First-principles data

| Crystal | Symmetry | Functional | Formation energy [eV atom⁻¹] |
|---|---|---|---|
| cesium silver iron fluoride (Cs2AgFe3F12) | C2/m, No. 12 | PBE+U | -2.65 |